Calculated properties

We ran optB88-vdW on Li2TeBr6 in P-31m, no. 162 and found that its bulk modulus is 18 GPa. When In2NP in Pmm2 is calculated with r²SCAN, the computed band gap is 0.00 eV. We ran HSE on Rb2HOBr in P21/m, no. 11 and found that its computed band gap is 4.92 eV. We ran r²SCAN on CoNi3F4Br4 in Cm, no. 8 (remark: not the ground state; doubtful) and found that its hole mass (harmonic mean over directions) is 4.645 m_e. We ran r²SCAN0 on LiBa4AuC2O10 in I-42m, no. 121 and found that its volume is 14.3 Å³ per atom. When PbSnSSe in P2/m, no. 10 (-0.5% uniaxial strain along [100]) is calculated with r²SCAN, the volume is 27.0 Å³ per atom. When ordered Mg0.5Cd0.5Te in P-4m2, no. 115 (at 1 GPa) is calculated with r²SCAN, the change in volume is -2.378 %. We ran TM on BaSr2Sc4O9 in R-3m, no. 166 and found that its mean electron effective mass is 0.65 electron masses. When HfTi2Cu3 in P-3m1, no. 164 is calculated with HSE (remark: doubtful: it includes the strain energy of another functional's geometry), the formation energy is -0.07 eV per atom. When ZrVBr6 in P-31m (at 3 GPa) is calculated with vdW-DF2, the net magnetic moment is 0.00 μB per atom. When Mn2FeAl in P4/mmm, no. 123 is calculated with HSE (remark: doubtful: it relaxed to a cell whose proportions differ from the given one's by over 8%), the computed band gap is 0.00 eV. We ran GGA-PBEsol on MgTe in F-43m (+0.8% uniaxial strain along [001]) and found that its energy relative to the unstrained cell is 0.135 meV/atom and its uniaxial stress, positive in tension is 0.164 GPa.